Computed values

rev-vdW-DF2 run on Lu3ScS8 (P1, no. 1) finished: hole mass (harmonic mean over directions) = 0.819 m_e
DFT-PBEsol run on CdZn4O5 (C2/m) (remark: doubtful) finished: hole mass (harmonic mean over directions) = 0.776 m_e
DFT-PBEsol run on CsMg4PAs2 (P4/mmm, no. 123) finished: hole mass (harmonic mean over directions) = 1.049 m_e, shear modulus (Hill average) = 20.65 GPa, Young's modulus (Hill average) = 50.31 GPa, elastic constant C11 = 82.72 GPa, elastic constant C12 = 15.33 GPa
DFT-PBEsol run on Li2BeS2 (Ibam) (remark: doubtful) finished: hole mass (harmonic mean over directions) = 0.814 m_e
AK13 run on ordered GaP0.6As0.4 (Cm, no. 8) finished: hole mass (harmonic mean over directions) = 0.273 m_e
LMBJ run on NaRhSSe (R3m) finished: hole mass (harmonic mean over directions) = 1.816 m_e
PBEsol+D3(BJ) run on BeZnTe2 (Pmc21) finished: hole mass (harmonic mean over directions) = 0.317 m_e
TASK run on ordered LiAlS0.5Se1.5 (C2, no. 5) (remark: doubtful) finished: hole mass (harmonic mean over directions) = 0.780 m_e
r²SCAN+D3(BJ)-ATM run on Ba2HfPtO6 (Fm-3m) finished: hole mass (harmonic mean over directions) = 2.013 m_e, highest zone-centre vibration of the computed cell = 795.4 cm⁻¹
DFT-PBEsol run on CaInAlCl2F4 (C2, no. 5) finished: hole mass (harmonic mean over directions) = 1.076 m_e, shear modulus (Hill average) = 7.56 GPa, Young's modulus (Hill average) = 20.42 GPa, highest zone-centre vibration of the computed cell = 601.5 cm⁻¹, energy of mixing from CaInAlF6 and CaInAlCl6 in the P312 structure = -24.02 meV/atom, Poisson's ratio (Hill average) = 0.350
DFT-PBEsol run on BaSrTa2N2O4 (I4mm) finished: hole mass (harmonic mean over directions) = 0.488 m_e, highest zone-centre vibration of the computed cell = 921.1 cm⁻¹
DFT-PBEsol run on Sr4SeTe3 (Cmmm) finished: hole mass (harmonic mean over directions) = 0.366 m_e, shear modulus (Hill average) = 23.34 GPa, Young's modulus (Hill average) = 58.05 GPa, Poisson's ratio (Hill average) = 0.243, longitudinal speed of sound in a polycrystal = 3.749 km/s
DFT-PBEsol run on Cs2Au2ZnHgTe4 (C222) finished: hole mass (harmonic mean over directions) = 0.527 m_e, shear modulus (Hill average) = 4.66 GPa, Young's modulus (Hill average) = 12.81 GPa, highest zone-centre vibration of the computed cell = 194.8 cm⁻¹, energy of mixing from CsAuHgTe2 and CsAuZnTe2 in the Cmme structure = 1.859 meV/atom, Poisson's ratio (Hill average) = 0.374
DFT (r2SCAN) run on Ba6ZrSe8 (Fm-3m, no. 225) finished: hole mass (harmonic mean over directions) = 0.719 m_e